Computed values

HSE06+D3(BJ)-ATM predicts that ordered Sc0.6Ga0.4N (I4/mmm) has a theoretical electronic band gap of 1.31 eV.